The ligand transfer F* + AlCl2(CH3) → Cl* + AlFCl(CH3), which hands Cl to a top Al atom (originally bonded to 4 F and 2 O) on amorphous AlOF model (A = 1.39 nm² per surface cell) was studied in HSE06-D3(BJ)//r2SCAN+rVV10 (remark: not checked against measurements; one site of one small amorphous model; the starting site has a lower form), where its ΔE_ads before reaction (negative if bound) equals -1.71 eV, its reaction energy ΔE = E(separated products) − E(separated reactants) equals 0.03 eV, its E(adsorbed products) − E(separated reactants) equals -1.51 eV and its ΔE_des of the gaseous product equals 1.53 eV.